DFT results

According to LAK + Boltzmann transport, fcc Rh(100) roughened by a compact island of about half a monolayer of its own atoms (surface cell area 116 Å²) (remark: the same calculation in r2SCAN missed its lab check) has a fraction of drift momentum lost in surface scattering, 1 - p (0 if specular) of 0.850 and a resistivity size-effect coefficient per surface, Δρ × t, thick-film limit of 5.61 μΩ cm nm.
At the PBEsol ΔSCF on r2SCAN+rVV10 geometries level, an O atom (in CO; bonded to C; one of 2 alike) of reacted Cr(CO)6 (split into C4CrO4 (on Ir) and 2 × CO (on Ir)) on bare Ir(111) (coverage 0.98 per nm²) (remark: its lab check passed, but had no case like this; other products may be lower) shows an EB(O 1s) (EF = 0, calibrated to one experimental line) of 532.11 eV.
According to r2SCAN+rVV10, pseudomorphic Ir on Pt(110) (1 monolayer) (remark: the program warned about an electronic state; the slab's magnetism may be an artefact) has a work function, φ of 5.03 eV, a nearest-neighbor distance from the first layer to substrate Pt of 2.59 Å, a Bader atomic charge averaged over the first layer of 0.09 e, an abs(μ_spin) per atom (Hirshfeld, top layer) of 0.58 μ_B and a top-layer εd relative to EF of -2.13 eV.
According to hybrid DFT (HSE06), interstitial-type H defect near the boundary of non-crystalline Al₂O₃ on non-crystalline SiO₂ (site in a-Al₂O₃ at 4.9 Å from interface no. 2, bound to 1 O in the +1 state and to 2 Al in the -1 state) (remark: one site in one model; includes a wider rearrangement of the stack; the H stays a proton, with its electrons on the stack's own atoms; not converged with the cell's size; this method missed its lab check) has an effective correlation energy U_eff at charge state 0 of -3.26 eV.
According to DFT (r2SCAN), polar orthorhombic (Pca21) ZrO2 with Sb on 6.25% of the cation sites and compensating vacancies on 1.56% of the O sites (stress-free, one quasi-random Zr30Sb2O63 cell, uniform polarization reversal with oxygen crossing the cation planes, through Pbcm) (remark: the same calculation in r2SCAN+rVV10 missed its lab check; real films switch at far lower fields) has a theoretical intrinsic coercivity from the steepest slope of the polarization-reversal path, forward of 13.9 MV/cm and an intrinsic switching field from the maximum slope of the energy path, backward of 14.6 MV/cm.
According to r2SCAN ΔSCF, an In atom (neighbours O at 2.03, 2.09, 2.10, 2.13 and 2.32 Å; nearest metal In at 3.10 Å; 2.57 Å from the defect) at interstitial H (charge +1; as a hydroxyl; nearest metals In at 2.6 Å, In at 2.7 Å, In at 2.9 Å, In at 3.0 Å and In at 3.2 Å) in amorphous indium-zinc oxide (5:1 In:Zn) (remark: not checked against measurements; a learned potential made the glass; without the cell's charged background, about 0.2 eV higher per unit of positive charge) has a ΔEB(In 3d) with respect to the pristine-film In average of 0.22 eV.
According to HISS, the (V(Zn) + Hᵢ) complex in indium gallium zinc oxide (#10) (ordered cations, spin moment of 1 μB in the 0 charge state and 0 μB in the -1 charge state) (remark: one charge is never the lowest (negative U); such values missed their lab check) has an Eem^vert (e⁻ capture, initial q = 0) of 1.05 eV and a vertical photoionisation energy for hole release from charge state 0 of 2.99 eV.
At the DD-PBE0 on HSE06 geometries level, Feᵢ in corundum (aluminum(III) oxide) (charge +3, spin 1/2, about Ci symmetry, nucleus: O with 4 Al at 1.85 to 1.97 Å, 3.27 Å from the atom with the most spin, mean of 2 alike) shows a ¹⁷O isotropic hyperfine coupling constant of -1.01 MHz, an anisotropic ¹⁷O hyperfine coupling constant b (A∥ = a + 2b) of -0.40 MHz, a ¹⁷O quadrupole coupling constant of 2.54 MHz and a net unpaired spin inside the atomic Voronoi polyhedron of 0.000 electrons.
According to rev-vdW-DF2//r2SCAN+rVV10, the ligand transfer F* + Hacac → acac* + HF, which hands acac to a top In atom (originally bonded to 6 F) on InF3(01-12) (1.17 nm² cell) (remark: not checked against measurements; the product has a lower form) has an energy change of reaction, separated reactants to products after desorption of 0.42 eV and a desorption energy of the gaseous reaction product of 1.01 eV.
At the r2SCAN+rVV10 level, Hf-doped anatase TiO₂ (5 Hf replacing Ti per 8 f.u.) (one SQS supercell relaxed to zero stress, P2 symmetry) (remark: not checked against measurements) shows a lattice constant along the shortest axis of 3.904 Å, a middle value of the three lattice constants of 3.904 Å, a largest unit cell length of 10.183 Å, a cell volume per formula unit of 38.79 Å3 and a max. displacement from ideal site of 0.14 Å.
At the RPBE//rev-vdW-DF2 level, the reaction (CH3)3CNH2* → CH3C(CH2)(CH3)NH2* + H* on Ru(0001) shows a barrier height from the adsorbed reactant to the transition state of 0.85 eV and a transition-state energy referenced to the vapour-phase reactant of 0.54 eV.
At the DFT (LDA) level, Hf₀.₅Zr₀.₅O₂ (polar orthorhombic, Pca2_1) co-doped with Al on 6.25% and Ge on 3.12% of cation sites, with charge-compensating vacancies on 1.56% of the O sublattice (zero stress, one Zr₁₅Hf₁₄Al₂GeO₆₃ special quasirandom structure (SQS)) shows a mean static relative permittivity at constant strain of 26.3, a static dielectric constant along the long a axis at fixed strain of 19.9, an εb at fixed strain (static) of 26.3 and a static dielectric constant along the polar c axis at fixed strain of 32.9.